A neutral vacancy on the cadmium sublattice (V(Cd)) (site 2 of 2) in Cd₃SnS₄ in P4/mmm (relative to the pure elements, supercell of 32 atoms) was studied in DFT-LDA (remark: doubtful: it includes the strain energy of another functional's geometry), where its defect formation energy equals 1.66 eV.
A neutral H interstitial in NaHgBiF6 in P3 (27-atom cell, from the pure elements) was studied in DFT (PBEsol), where its defect formation energy equals 0.60 eV.
Within SevenNet-0 (machine-learned potential), sulfur replacing fluorine (S(F)) in Rb₂CaZnF₆ in Fm3̄m (on 1 of 24 sublattice sites) is found to have a substitution energy of 5.10 eV.
The (0001) surface plane of Mg₂PtSn in P6₃/mmc (slab thickness = 12.6 Å) was studied in rMS-RPBEl (remark: doubtful), where its density of states within about 0.2 eV of the Fermi level equals 0.306 states/eV per atom.
Ga substituting for Al (site 6 of 6) in Al6N2P3As in Cm (1 in 18) was studied in r2SCAN meta-GGA, where its substitution energy equals 0.82 eV.
The (010) surface plane of Ag₂In₅Sn in Cm (slab thickness = 6.4 Å) was studied in DFT (PBEsol), where its surface energy equals 0.42 J/m².
Sn substituting for Ga (site 2 of 4) in Ga4Al4As5Sb3 in P3m1 (1 in 12) was studied in vdW-DF-cx (remark: doubtful: it includes the strain energy of another functional's geometry), where its substitution energy equals 0.96 eV.
A neutral vacancy on the sodium sublattice (V(Na)) in NaSO₂Br in P2₁/m (cell size N_atoms = 30) was studied in DFT (PBEsol), where its mean outward shift of the defect site's first shell of neighbours equals 0.089 Å and its largest shift of a host atom equals 0.236 Å.
A neutral vacancy on the cadmium sublattice (V(Cd)) (site 1 of 4) in Cd₄Zn₂S₅Te in Cm (relative to the pure elements, supercell of 24 atoms) was studied in vdW-DF2 (remark: doubtful: it includes the strain energy of another functional's geometry), where its defect formation energy equals 2.74 eV.
Within optPBE-vdW, a film, in (001) orientation, of MoPt₆Ni₅ (thickness ≈ 11 Å, indexed as {110} in the underlying tetragonal cell, Pd substituted for the outermost Ni) is found to have a calculated band gap of 0.00 eV.
Within r2SCAN meta-GGA, Co8Pt3 in C2/m is found to have a volume of 12.2 Å³ per atom.
Within HSE06+D3(BJ), Ga₂Te₃Se₂ in C2/m is found to have a bulk modulus of 27 GPa.
Within SevenNet-l3i5 (machine-learned potential), the (100) surface plane of Hf₂Rh₂In in P4/mbm (slab thickness = 3.8 Å) is found to have a surface energy of 1.32 J/m².
A neutral interstitial hydrogen atom (Hᵢ) in Hf₂Ir₅Pt in Pbam (relative to the pure elements, supercell of 32 atoms) was studied in vdW-DF-C09 (remark: doubtful: it includes the strain energy of another functional's geometry), where its defect formation energy equals -0.08 eV.
The (112̄0) surface plane of RbCdIrCl₆ in P312 (slab thickness = 9.8 Å) was studied in r2SCAN+rVV10, where its calculated band gap equals 1.28 eV.
Within HSEsol, a sheet of HfZrNbS6 in P312 (4 layers) is found to have a density of states within about 0.2 eV of the Fermi level of 0.391 states/eV per atom.